DFT results

With LAK on r2SCAN geometries, we obtain for an In atom (neighbours O at 2.06, 2.14, 2.15, 2.22 and 2.24 Å; nearest metal Zn at 2.90 Å; 3.84 Å from the defect) at interstitial H (charge 0; as H on metal; nearest metals Zn at 1.8 Å, Zn at 1.8 Å, Zn at 2.9 Å, Zn at 3.1 Å and In at 3.6 Å) in amorphous In-Zn mixed oxide with a molar In-to-Zn ratio of 1:1 (remark: a learned potential made the glass; this form is never the stable one in HSE06) a net s spin on the atom (in its PAW sphere) of -0.003 electrons, a net p spin on the atom (in its PAW sphere) of -0.002 electrons and a net d spin on the atom (in its PAW sphere) of 0.002 electrons.
With r2SCAN, we obtain for Li-for-Ta substitution in amorphous Ta₂N (site-averaged) (remark: not checked against measurements; a learned potential made the glass) a substitution energy (against bulk Li and bulk Ta) of 0.41 eV.
Calculations on the reaction TiCpCl3(g) + 7/4 Si2H6(g) → TiSi2(s) + 3/2 SiCl2(g) + 5/2 C2H4(g) + 11/4 H2(g) with ωB97M(2) with measured sublimation enthalpies and rev-vdW-DF2's formation energy of the solid (remark: the same calculation in ωB97M-V missed its lab check) yield a reaction enthalpy at 298 K of 1.99 eV.
With ωB97M-V//r2SCAN+rVV10, we obtain for ZnEt2 adsorbed on bare α-Al2O3(0001) (coverage 0.73 per nm², reacted: split into ZnC2H5 (on O) and C2H5 (on Al), 1 Zn-C bond opened) (remark: not checked against measurements; other products may be lower) a reactive adsorption energy from the gas (negative if exothermic) of -2.59 eV.
Calculations on polar orthorhombic (Pca21) ZrO2 with Dy on 6.25% of the cation sites and compensating vacancies on 1.56% of the O sites (stress-free, one quasi-random Zr30Dy2O63 cell) with PBEsol (remark: not checked against measurements) yield a Hill bulk modulus of 202 GPa and a Hill shear modulus of 94 GPa.
Calculations on Si-O hydrolysis of Si(OH)₃-OSn(OH)₃ (Sn silicate cluster) aided by H₃PO₄(aq) (microsolvated by 3 extra waters, 1 mol/L etchant, associative route) with LC-ωPBE-D3(BJ)/SMD//B3LYP-D4 (remark: this method missed its lab check; includes the metal's uptake of water; the metal may hold too few waters; forms with a further bridge, which can be much lower, were left out) yield a Gibbs energy of the fourth transition state relative to the separated reactants (Si-O breaks, 25 °C) of 10.4 kJ/mol and a Gibbs energy of the product complex relative to the separated reactants (25 °C) of -54.9 kJ/mol.
Calculations on an O atom (bonded to 2 Ga and 2 Zn; 2.51 Å from the defect) at interstitial H (charge -1; as H on metal; nearest metals Zn at 1.7 Å, Ga at 1.7 Å, Zn at 2.9 Å, Zn at 3.0 Å and In at 3.3 Å) in a-In–Ga–Zn–O with cation ratio In:Ga:Zn = 1:1:2 with r2SCAN (remark: not checked against measurements; a learned potential made the glass; usually not the lowest form at this charge; includes a lasting rearrangement of the glass; without the cell's charged background, about 0.2 eV higher per unit of positive charge; with the core hole its sign may differ) yield an initial-state O 1s binding-energy shift (relative to its element's mean in the defect-free film) of -0.10 eV and an initial-state O 1s binding-energy shift (relative to the same atom without the defect) of -0.12 eV.
With harmonic transition-state theory on rev-vdW-DF2, we obtain for the reaction AlCpCl2* → AlCpCl* + Cl* on Al/Sc-terminated Al3Sc(111) (remark: this method missed its lab check on barriers) a log10 of the forward rate constant in s⁻¹ (200 °C) of 11.3, a log10 of the forward rate constant in s⁻¹ (300 °C) of 11.5, a log10 of the forward rate constant in s⁻¹ (400 °C) of 11.7, a log10 of the backward rate constant in s⁻¹ (300 °C, per site at unit coverages) of 10.3 and a log10 of the reaction probability per collision from the gas (300 °C) of 0.0.
Calculations on the formation of WOF₃ and HF from WOF₄ and a free H atom via gas-phase abstraction with CCSD(T)//ωB97X-D3(BJ) (remark: the same calculation in ωB97M-V missed its lab check on transition metals' reaction enthalpies; strong spin-orbit coupling is left out) yield a reaction enthalpy at 298 K of -26.5 kJ/mol.
With r2SCAN+rVV10, we obtain for the 2D heterojunction of monolayer WSe₂ and polar α-In₂Se₃-structured monolayer Ga₂Se₃ (cells: 2×2 on √3×√3, twist: 30°, polar layer: strained to match, dipole toward WSe₂, fourfold side at the interface) (remark: not checked against measurements) an interlayer binding energy of 14.84 meV/Å², an interlayer spacing between the facing atomic planes of 3.560 Å and an electron transfer from the polar layer to WSe2 of 0.68 ×10¹² cm⁻².
Calculations on Al(CH₃)ClI(ads) on Al₃Ti(110) with Al termination with optB88-vdW//rev-vdW-DF2 (remark: the same calculation in rev-vdW-DF2 missed its lab check; some starts fell apart, so it may be short-lived) yield an adsorption energy (negative if bound) of -1.88 eV and a formation energy (against Al(s), CH4(g), HCl(g), HI(g) and H2(g)) of -3.52 eV.
Calculations on a shorted capacitor of tetragonal (P42/nmc) Hf0.5Zr0.5O2 (100) between Si-ended CoSi2(001) electrodes (8 cation planes thick, ordered alloy, clamped to the polar phase's lattice, pseudocubic indices, fourfold axis in the plane along the polar phase's long axis, fluorite-type CoSi2 strained to fit the film, abrupt single-domain model, at the narrower of its two interfaces) with r2SCAN+rVV10 (remark: not checked against measurements; the electrode is strained by up to 5.1%; the film didn't stay uniform, so its phase and any polarization are only the starting ones; the film reconstructed here) yield an areal density of contacts from the film's Hf to the electrode's Si of 15.1 per nm², a shortest length of contacts from the film's Hf to the electrode's Si of 2.96 Å and a mean length of contacts from the film's Hf to the electrode's Si of 3.10 Å.